Computed values

HSE06 predicts that rhombohedral F₆HfZn [R3̄] has a calculated E_g^dir of 9.16 eV.
r2SCAN+rVV10 predicts that a neutral Al vacancy in cubic ordered In₀.₇₅Al₀.₂₅Sb [P4̄3m] has a total magnetic moment change ΔM upon vacancy formation of 0.00 μB.
HSE06+D3 gives tetragonal Al₅CuTe₈ [P4̄2m] a mean atomic volume of 28.6 Å³/atom.
r²SCAN predicts that Ti3GeO8 [P2/m] has a r2SCAN high-frequency relative permittivity of 6.14.
HSE06 predicts that CuCdAlS3 [Cm] has a calculated E_gap of 1.97 eV.
r2SCAN+rVV10 predicts that NbIrTe4 [P2/m] (no spin) has a mass per unit volume of 8.08 g/cm^3, an E_coh per atom of 4.35 eV atom⁻¹ and a DOS(E_F) of 0.313 per eV per atom.
HSE06 predicts that rhombohedral O₈Sb₆Te [R3̄] has a calculated E_gap of 2.46 eV.
r²SCAN predicts that orthorhombic S₂TlY₄ [Cmcm] has an elastic shear modulus of 40 GPa and a modulus of elasticity in tension of 102 GPa.
r²SCAN gives orthorhombic S₃Sc₄ [Cmmm] an elastic shear modulus of 54 GPa and a modulus of elasticity in tension of 136 GPa.
HSE06 predicts that triclinic CaO₇Ti₂Zr [P1̄] has a calculated E_g^dir of 4.77 eV, a calculated band-gap energy (incl. SOC) of 4.71 eV, a mass per unit volume of 4.47 g/cm^3 and an E_hull (compound itself excluded from the hull) of -4 meV per atom.
r2SCAN+rVV10 gives the (0001) facet of trigonal As₄GeTe₇ [P3̄m1] an electron affinity χ from a semilocal functional of 4.42 eV and a semilocal ionization energy of 4.64 eV.
r²SCAN predicts that tetragonal CoFeZr₄ [I422] has a magnetization M of 0.00 Bohr magnetons per atom.